We ran HSE06 on r2SCAN geometries on an In atom (bonded to 6 O at 2.12 to 2.42 Å) in amorphous indium zinc oxide with an atomic In:Zn ratio of 1:1 (defect-free, quenched sample 5) (remark: such values missed their lab check, which had only other elements; a learned potential made the glass) and found that its ¹¹⁵In NMR quadrupolar coupling parameter C_Q is -61 MHz.
When the gas-phase abstraction Ru(Me-amd)2(CO)2 + OH → Ru(CH3NC(CH2)NCH3)(Me-amd)(CO)2 + H2O (Me-amd: N,N'-dimethylacetamidinate) is calculated with transition-state theory with Eckart tunneling on PBE0-D3(BJ)//ωB97X-D3(BJ) (remark: not checked against measurements), the decadic logarithm of the reaction rate constant in cm³ per molecule per second at 100 °C in the high-pressure limit is -11.4, the decadic logarithm of the reaction rate constant in cm³ per molecule per second at 200 °C in the high-pressure limit is -11.8, the decadic logarithm of the reaction rate constant in cm³ per molecule per second at 300 °C in the high-pressure limit is -11.9 and the decadic logarithm of the reaction rate constant in cm³ per molecule per second at 400 °C in the high-pressure limit is -12.0.
When the gas-phase protolysis MoCl4 + HBr → MoBrCl3 + HCl is calculated with ωB97X-D3(BJ), the S(products) − S(reactants) at 298 K and 1 bar is 8.4 J/(mol K) and the change in zero-point energy on reaction is 0.8 kJ mol⁻¹.
When Cu on Si's site near the interface of pseudomorphic Si0.75Ge0.25 on Si(001) (2.0 Å into the Si from interface 1, at a site bonded to 4 Si) is calculated with DFT (r2SCAN) (remark: one site in one model), the spacing of the (q/q−1) and (q+1/q) charge transition levels, U_eff = ε(q/q−1) − ε(q+1/q), at q = +1 is 0.24 eV, the spacing of the (q/q−1) and (q+1/q) charge transition levels, U_eff = ε(q/q−1) − ε(q+1/q), at q = 0 is 0.23 eV and the spacing of the (q/q−1) and (q+1/q) charge transition levels, U_eff = ε(q/q−1) − ε(q+1/q), at q = -1 is 0.41 eV.
We ran PBEsol on r2SCAN geometries on amorphous Ni₅₅W₄₅ with one W atom replaced by Ta (mean over sites) (remark: not checked against measurements; a learned potential made the glass; only 1 site gave a value) and found that its E_sub with μ_Ta and μ_W set to the bulk elements is -0.56 eV.
We ran HSE06-D3(BJ)//r2SCAN+rVV10 on the reaction O-SiH2Me* + O3 → O-SiH2(OOOMe)* (oxidant's insertion; following O-H* + SiH3Me → O-SiH2Me* + H2; the grafted Si is bonded to one O of the surface) on α-cristobalite SiO₂(101) with 4.9 Q3 silanols (single Si-OH) per nm² (1.63 nm² cell) (remark: not checked against measurements) and found that its adsorption energy prior to reaction, negative for binding is -0.22 eV and its reaction energy with the separated reactants as the zero of energy, to the product is -2.97 eV.
When the Y–Zn complex (Y_Al–Zn_Al) in alpha-aluminum oxide (charge 0, spin 1/2, about C1 symmetry, nucleus: Y with 8 O at 2.07 to 3.04 Å, part of the defect, 4.19 Å from the atom with the most spin) is calculated with r2SCAN on HSE06 geometries, the atomic spin population (Voronoi partitioning) is 0.008 electrons.
When the reactant adduct in the vapor-phase protolysis step YCl₃ + HCOOH → Y(HCOO)Cl₂ + HCl (singlet) is calculated with PW6B95-D3(BJ)//ωB97X-D3(BJ) (remark: not checked against measurements), the 298 K enthalpy referenced to the isolated reactants is -144.8 kJ mol⁻¹.
When gaseous MoH(OOSi(OSiH3)3)Cp2 is calculated with ωB97X-D3(BJ), the electric dipole moment is 5.23 D.
We ran HSE06 on r2SCAN geometries on an In atom (bonded to 5 O; 3.68 Å from the defect) at an O vacancy (charge +2; the missing O was bonded to 2 In, 1 Ga and 1 Zn; nearest metals In at 2.0 Å, Ga at 2.1 Å, In at 2.6 Å, Zn at 2.8 Å and Zn at 3.2 Å) in a-In–Ga–Zn–O with cation ratio In:Ga:Zn = 3:1:2 (remark: such values missed their lab check, which had only other elements; a learned potential made the glass; includes a lasting rearrangement of the glass) and found that its ¹¹⁵In NMR quadrupolar coupling parameter C_Q is 207 MHz.
When the band of the Ga-O stretch of OH bonded to Ga and Hf (mixed with the Hf-O stretch of OH bonded to Ga and Hf; one mode per cell) at the reacting site after the step O-HfCl3* + H2O → O-HfCl2(OH)* + HCl (earlier: HfCl4 binds at O-H and loses Cl as HCl) on amorphous InGaZnO₄ with a surface OH density of 6.9 nm⁻² (1.2 nm² cell) is calculated with rev-vdW-DF2 (remark: not checked against measurements; one small patch, and a learned potential made the glass; other bonds also changed, which the equation doesn't show; the product may have lower forms; less sure, as it couples to atoms that were held), the integrated IR absorption intensity per cell, polarised along the surface normal is 0.2 km/mol.
When the reaction GaCl(g) → GaCl* (adsorption of a growth species) on H-covered AlN(000-1) (H on three top atoms in four, 1.00 nm² cell) is calculated with HSE06-D3(BJ)//r2SCAN+rVV10 (remark: not checked against measurements), the energy of adsorption (negative when energetically favourable) is -1.62 eV.
When the reaction Ru(dmbd)(CO)3* → Ru(dmbd)(CO)2* + CO* on Ru(0001) precovered with 7.5 NH per nm² (1.59 nm² cell, dmbd: 2,3-dimethylbutadiene) is calculated with harmonic transition-state theory on optB88-vdW//rev-vdW-DF2 (remark: the same calculation in rev-vdW-DF2 missed its lab check on clean surfaces' barriers; the layer has a lower arrangement that the search missed; may be too fast, as any rise to the separated fragments isn't counted), the log10 of the reactive uptake coefficient at 300 °C, excluding site blocking by the layer is 0.0.
We ran r2SCAN+rVV10 on GaN(0001) with 1.0 × 10¹⁴ HF/cm² adsorbed on an initial termination of 75% Ga–NH₂ and 25% Ga–NH₃ (1.05 nm² cell) (remark: the polar slab has an unscreened field) and found that its avg. Bader partial charge prior to modification, surface Ga binding 1 added F is 1.69 e, its ⟨q_Bader⟩ after modification, surface Ga coordinated by 1 added F is 1.76 e, its mean Ga–N back-bond length before modification, for back bonds that stay intact, surface Ga bonded to 1 of the added F is 1.948 Å and its mean bond distance from surface Ga carrying 1 added F to its back-bonded N neighbors, intact bonds, after modification is 1.918 Å.
We ran r2SCAN ΔSCF on a Ga atom (neighbours O at 1.84, 1.87, 1.91, 2.01 and 2.10 Å; nearest metal In at 3.04 Å; 2.38 Å from the defect) at an O vacancy (charge +2; the missing O was bonded to 3 In and 1 Ga; nearest metals In at 2.1 Å, Ga at 2.4 Å, In at 2.5 Å, In at 2.7 Å and Ga at 3.3 Å) in amorphous In-Ga oxide (In:Ga = 3:1) (remark: not checked against measurements; a learned potential made the glass; without the cell's charged background, about 0.2 eV higher per unit of positive charge) and found that its Ga 2p BE shift vs. mean Ga BE of the defect-free film is 0.15 eV.
When H₂O on the Al/Rh-terminated (110) surface of RhAl at an initial Al(CH₃) coverage of 6.9 nm⁻² (1.01 nm² cell) is calculated with rev-vdW-DF2, the O-H bond length of the adsorbed species is 0.97 Å.
We ran hybrid DFT (HSE06) on Zr on Hf's site next to interstitial O in HfO2 (Pca21) (charge +1, spin 1/2, about C1 symmetry, nucleus: O with 1 O at 1.31 Å, 1 Zr at 2.16 Å and 2 Hf at 2.19 to 2.84 Å, part of the defect, 1.31 Å from the atom with the most spin) (remark: this charge is never the stable one; the electron may be partly the host's own) and found that its ¹⁷O principal hyperfine coupling constant (smallest in magnitude) is 31.6 MHz, its principal component of A(¹⁷O) with the second-largest magnitude is 35.7 MHz, its oxygen-17 hyperfine interaction tensor eigenvalue farthest from zero is -163 MHz and its A_iso^core(¹⁷O) is 53.2 MHz.
We ran DFT (r2SCAN) on cubic elemental silver (Ag) (Fm3̄m) (in tension along [100], other stresses relaxed) (remark: past the first instability in r2SCAN) and found that its tensile stress (true) at 27.5% extension is 13.1 GPa, its tensile stress (true) at 30% extension is 13.6 GPa, its tensile stress (true) at 32.5% extension is 13.8 GPa, its tensile stress (true) at 35% extension is 13.9 GPa, its tensile stress (true) at 37.5% extension is 13.9 GPa and its tensile stress (true) at 40% extension is 13.7 GPa.
We ran binary-encounter-Bethe (BEB) theory on G0W0 levels//ωB97X-D3(BJ) on gaseous Ru(allyl)I (name: (allyl)iodoruthenium) (remark: not checked against measurements) and found that its total electron-impact ionization cross section at the peak is 20.2 Å² and its electron energy E_max at peak ionization cross section is 65 eV.
We ran DFT (LDA) on (Mg, La) co-substituted perovskite BaTiO₃ (1 Mg on Ti sites and 2 La on Ba sites per 8 formula units) (lowest arrangement found, stress-free, space group Amm2, pseudocubic axes a ≤ b ≤ c) (remark: the same calculation in PBEsol on the r2SCAN+rVV10 structure missed its lab check) and found that its high-frequency dielectric constant along a is 6.13, its ε∞ (E ∥ b) is 5.95 and its ε∞ along c is 5.95.
When the reaction C2H5* + H* → C2H6(g) (recombinative desorption) at two bonded surface atoms (Ga-C2H5 and P-H) on otherwise pristine GaP(110) surface (1.25 nm² cell) is calculated with HSE06-D3(BJ)//r2SCAN+rVV10 (remark: not checked against measurements), the reaction energy to the separated products is 0.26 eV, the energy change to the adsorbed products, before desorption is -0.09 eV and the energy change on desorption of the product molecule (adsorbed → gas) is 0.35 eV.
We ran harmonic transition-state theory on r2SCAN+rVV10//rev-vdW-DF2 on the elementary step Ni(CO)₄* → Ni(CO)₃* + CO* over the Si termination of NiSi₂(111) in the presence of preadsorbed chlorine (7.8 atoms/nm²) (1.15 nm² cell) (remark: the same calculation in rev-vdW-DF2 missed its lab check on clean surfaces' barriers; no saddle was found on the path; may be too fast, as any rise to the separated fragments isn't counted) and found that its log10 k_fwd (s⁻¹) at 200 °C is 0.7, its log10 k_fwd (s⁻¹) at 300 °C is 3.5, its log10 k_fwd (s⁻¹) at 400 °C is 5.5 and its log10 of the reactive uptake coefficient at 300 °C, excluding site blocking by the layer is -10.0.
We ran PBEsol + harmonic transition-state theory on rescaled r2SCAN geometries and vibrations on O diffusing interstitially in cubic cobalt disilicide (CoSi₂) (Fm3̄m) (remark: not checked against measurements; one saddle of the network is mostly a move of host atoms, with an assumed prefactor; one hop wasn't confirmed by a DFT saddle, so a barrier may be higher) and found that its log10 diffusivity (m²/s, T = 100 °C) is -20.5, its log10 diffusivity (m²/s, T = 400 °C) is -14.7, its log10 diffusivity (m²/s, T = 800 °C) is -11.9, its activation energy for diffusion from the Arrhenius slope at 400 °C is 0.98 eV and its log10 of the diffusion pre-exponential factor D0 (m²/s) at 400 °C is -7.3.
We ran DFT (r2SCAN) on an O atom (bonded to 2 In, 1 Ga and 1 Zn; 2.96 Å from the defect) at an O vacancy holding one H (charge +1; as H on metal; the missing O was bonded to 2 In and 1 Ga; nearest metals Ga at 2.0 Å, In at 2.3 Å, In at 2.7 Å, Zn at 3.7 Å and Ga at 3.8 Å) in a-In–Ga–Zn–O with cation ratio In:Ga:Zn = 10:1:1 (remark: not checked against measurements; a learned potential made the glass; without the cell's charged background, about 0.2 eV higher per unit of positive charge; with the core hole its sign may differ) and found that its initial-state O 1s core-level binding energy shift relative to the O average in the defect-free film is 0.54 eV and its O 1s binding energy shift in the initial-state approximation, relative to the same atom without the defect is -0.05 eV.